* As2 Ga5 P1 Sb2 in I4̄m2, no. 119: DD-RSH-CAM theoretical widest gap near the Fermi level 0.766 eV, theoretical gap between filled and empty levels 0.766 eV
* Ni₂SiO₄ spinel, Nb substitutional on Si, site fraction 1/4: r2SCAN+rVV10 theoretical widest gap near the Fermi level 2.050 eV, theoretical gap between filled and empty levels 0.000 eV
* Ga8 S4 Se1 Te3 in P1, no. 1: LDA theoretical widest gap near the Fermi level 0.749 eV, theoretical gap between filled and empty levels 0.749 eV
* Co1 Si1 V1 in R3̄m, no. 166: r²SCAN theoretical widest gap near the Fermi level 0.214 eV, theoretical gap between filled and empty levels 0.214 eV